DFT results

With r2SCAN+rVV10, we obtain for monoclinic C<sub>12</sub>H<sub>12</sub>Br<sub>4</sub>O<sub>2</sub> (space group C2/c, no. 15) a m<sub>e</sub>* (7° from [001]) of 3.9 m₀, a m<sub>e</sub>* (7° from a*) of 25 m₀ and an electron effective mass along [010] of 40 m₀.

With r²SCAN, we obtain for monoclinic Ta<sub>2</sub>Zn<sub>2</sub>O<sub>7</sub> (space group C2/c, no. 15) a conduction-band effective mass at 8° from the normal to the (001) plane of 1.2 m₀, a conduction-band effective mass at 8° from the a axis of 2.0 m₀ and an electron effective mass along [010] of 4.6 m₀.